Simulation summary

(110) CaPb surface (P4/mmm), t_film = 10.1 Å; DFT (LDA) (remark: doubtful: it includes the strain energy of another functional's geometry); surface energy: 0.61 J/m2